We ran OFR2 on Co2Hf3Si4 [C2/m, monoclinic] and found that its N(E) within ~0.2 eV of EF is 0.566 states/eV per atom.

When Cu2Mo [I4/mmm, tetragonal] is calculated with r2SCAN+D3(BJ), the N(E) within ~0.2 eV of EF is 0.604 states/eV per atom and the mean Fermi speed is 5.532 10⁵ m/s.

We ran r2SCAN+rVV10 on CrMo2N4Ru [P-3m1, trigonal] and found that its N(E) within ~0.2 eV of EF is 0.712 states/eV per atom.

We ran r2SCAN+SOC on HfSi4TiV2 [Pmmm, orthorhombic] and found that its N(E) within ~0.2 eV of EF is 0.611 states/eV per atom.

When In3Te4 [R-3m, rhombohedral] (uniaxial strain ∥ [0001]: +3%, transverse dimensions constant) is calculated with vdW-DF, the N(E) within ~0.2 eV of EF is 0.201 states/eV per atom.

We ran r²SCAN on CoNiSi2 [P2_1, monoclinic] ([010], [001] shear strain component = +3.6%) and found that its N(E) within ~0.2 eV of EF is 0.390 states/eV per atom, its strain-induced change in total energy is 4.625 meV atom⁻¹ and its shear component of the stress tensor is 3.784 GPa.

We ran HSEsol on Ni3Rh [Pmmn, orthorhombic] (remark: doubtful: the cell isn't fully relaxed) and found that its N(E) within ~0.2 eV of EF is 0.417 states/eV per atom, its near-EF spin polarization is -45.34 % and its maximum site-projected spin moment is 1.132 Bohr magnetons.

When BaNiIrSi2 [I-4m2] (on the lattice of BaPtIrSi2) is calculated with GGA-PBEsol, the N(E) within ~0.2 eV of EF is 0.605 states/eV per atom.

When AlCu5Ni2 [C2/m, monoclinic] (under an applied pressure of 20 GPa) is calculated with OFR2, the N(E) within ~0.2 eV of EF is 0.371 states/eV per atom.

When AsC2V4Zn [P-6m2, hexagonal] (uniaxially strained by +1.5% along [11-20]) is calculated with mBEEF, the N(E) within ~0.2 eV of EF is 0.546 states/eV per atom.

We ran LDA on LiMnPd2 [Fm-3m, cubic] (keeping the MnPd2Ga lattice) and found that its N(E) within ~0.2 eV of EF is 0.324 states/eV per atom, its mean Fermi speed is 5.591 10⁵ m/s, its near-EF spin polarization is -6.61 % and its maximum site-projected spin moment is 3.688 Bohr magnetons.

When rhombohedral CuLaO3 (biaxially strained by +0.5% in the (0001) plane) is calculated with AM05, the N(E) within ~0.2 eV of EF is 0.286 states/eV per atom.

We ran r²SCAN on SbTa3 [Pm-3n, cubic] (remark: doubtful: the average over energy may be far from the value at the Fermi level itself, and can even change the other way) and found that its N(E) within ~0.2 eV of EF is 0.331 states/eV per atom.

When CuNi4Pt3 [I4/mmm, tetragonal] (under an applied pressure of 15 GPa) is calculated with rVV10, the N(E) within ~0.2 eV of EF is 1.558 states/eV per atom, the near-EF spin polarization is -43.61 % and the maximum site-projected spin moment is 0.563 Bohr magnetons.

When Cu6InGe [P4/mmm] is calculated with rMS-RPBEl, the N(E) within ~0.2 eV of EF is 0.292 states/eV per atom.

We ran LDA on AgAl4Co3 [P4/mmm, tetragonal] and found that its N(E) within ~0.2 eV of EF is 0.500 states/eV per atom.

We ran GGA-PBEsol on N3W4 [Cmmm, orthorhombic] and found that its N(E) within ~0.2 eV of EF is 0.393 states/eV per atom.

When CGaZr3 [Cmcm, orthorhombic] is calculated with r²SCAN, the N(E) within ~0.2 eV of EF is 0.622 states/eV per atom.

We ran PBEsol+SOC on CFe6N2 [P-31m, trigonal] (under an applied pressure of 15 GPa) and found that its N(E) within ~0.2 eV of EF is 1.053 states/eV per atom, its maximum site-projected spin moment is 1.268 Bohr magnetons and its maximum absolute m_orb over all atomic sites is 0.012 Bohr magnetons.

We ran MGGAC on NpRh2Ge2 [I4/mmm] and found that its N(E) within ~0.2 eV of EF is 1.081 states/eV per atom, its near-EF spin polarization is 60.02 % and its maximum site-projected spin moment is 3.582 Bohr magnetons.

We ran GGA-PBEsol on CoZn [P4/mmm] and found that its N(E) within ~0.2 eV of EF is 1.542 states/eV per atom, its mean Fermi speed is 2.332 10⁵ m/s, its near-EF spin polarization is -78.92 % and its maximum site-projected spin moment is 1.140 Bohr magnetons.

We ran r²SCAN on TiSe3 [Cmcm] and found that its N(E) within ~0.2 eV of EF is 0.068 states/eV per atom.

When rutile-type IrO2 is calculated with r2SCAN+rVV10, the N(E) within ~0.2 eV of EF is 0.483 states/eV per atom.

When 6R-Se2Ta (uniaxially strained by +1% along [11-20]) is calculated with rev-vdW-DF2, the N(E) within ~0.2 eV of EF is 0.630 states/eV per atom.

When Ag3Ba2NiSi2 [P3m1, trigonal] (keeping the Ba2NiCu3Si2 lattice) is calculated with r²SCAN, the N(E) within ~0.2 eV of EF is 0.423 states/eV per atom, the Hill Young's modulus EH is 89.72 GPa, the elastic stiffness coefficient c13 is 70.77 GPa, the elastic stiffness coefficient c33 is 128.1 GPa and the elastic stiffness coefficient c44 is 21.13 GPa.

When Y8Pd [P-62m] (-1.6% biaxial strain in the (0001) plane) is calculated with r²SCAN, the N(E) within ~0.2 eV of EF is 1.198 states/eV per atom, the strain-induced change in total energy is 3.411 meV atom⁻¹ and the mean biaxial stress (tension positive) is -1.326 GPa.

We ran GGA-PBEsol on Ag2Ga2Y [I4/mmm, tetragonal] and found that its N(E) within ~0.2 eV of EF is 0.466 states/eV per atom.

When FeGa2Ir3 [P4/mmm, tetragonal] is calculated with HLE17, the N(E) within ~0.2 eV of EF is 0.360 states/eV per atom, the near-EF spin polarization is -53.37 % and the maximum site-projected spin moment is 3.235 Bohr magnetons.

When CrNi3 [Pmmm] is calculated with optB86b-vdW (remark: doubtful: the cells may be in different spin or electronic states, so their differences needn't come from the stated change), the N(E) within ~0.2 eV of EF is 1.323 states/eV per atom.

When GaHf4N2Zn [P-6m2, hexagonal] (uniaxially strained by +2% along [11-20]) is calculated with BEEF-vdW, the N(E) within ~0.2 eV of EF is 0.309 states/eV per atom.

We ran r2SCAN-L on SSn2 [P6_3/mmc, hexagonal] and found that its N(E) within ~0.2 eV of EF is 0.394 states/eV per atom.

We ran HSE on BiIn [P4/mmm, tetragonal] (under an applied pressure of 1 GPa) and found that its N(E) within ~0.2 eV of EF is 0.489 states/eV per atom.